First-principles data

| Formula | Space group | Case | Functional | Remark | Result |
|---|---|---|---|---|---|
| RbO2F2 | C2/m | (100) surface, 10.0 Å film | MS-B86bl | - | work function Φ 5.82 eV |
| A15 Mo3Sn | Pm-3n | titanium atom occupying a tin lattice site (Ti_Sn), on 1 of 8 sublattice sites | r²SCAN | - | lattice parameter a 5.086 Å; average distance from the impurity site to the 12 nearest atoms 2.803 Å; lattice volume change on a per-atom basis -0.420 % |
| Ta3V2C5 | - | (100)-cut slab, ~9 Å thick ({211} of the parent cubic lattice), outermost Ta replaced by W | LDA | - | calculated bandgap 0.00 eV |
| (11-20)-oriented Hf4AuGaN2 surface | P-6m2 | slab thickness = 8.0 Å | vdW-DF2 | - | work function Φ 3.92 eV |
| YCu2BiO2Se2 | P4mm | sulfur atom occupying a selenium lattice site (S_Se) (site 1 of 2), on 1 of 8 sublattice sites | r²SCAN | - | lattice parameter a 3.884 Å; unit-cell parameter c 8.838 Å; average distance from the impurity site to the 4 nearest atoms 2.348 Å; lattice volume change on a per-atom basis -0.824 % |
| Sr2TaTiNi2As4 | C222 | - | LDA | - | N(E) within ~0.4 eV of EF 0.657 states/eV per atom |
| Cd3Zn2S3Te2 | Cm | (010) surface, 8.3 Å film | AM05 | - | calculated bandgap 1.96 eV |
| NaLa2RuO6 | P21/c | Mg substituting for Na, 1 in 4 | optB88-vdW | not the ground state | net spin magnetisation per cell 11 μB; maximum site-projected spin moment 1.781 μB |
| RuAgO4 | C2/c | neutral vacant ruthenium site (Va_Ru), 24-atom supercell, elemental reference states | PBEsol | - | formation energy E_f 8.66 eV |
| La3PdGe3 | Imm2 | neutral vacant lanthanum site (Va_La) (next to 5 Ge and 2 Pd), 35-atom supercell, elemental reference states | r²SCAN+SOC | doubtful: it includes the strain energy of another functional's geometry | formation energy E_f 3.19 eV |
| MgSn4ZnO6 | Cm | sheet, 2 layers | HSE06+D3 | - | cleaving energy 0.30 J/m^2 |
| Cs3AgF4 | Immm | (100) surface, 4.0 Å film | r²SCAN | - | VBM depth below vacuum 3.14 eV |